First-principles data

crystal  space group  theory  volume [Å³/atom]
Zr2NbAg  P4/mmm  r²SCAN  20.3
NiRh7 intermetallic  Fm-3m, no. 225  r²SCAN  13.5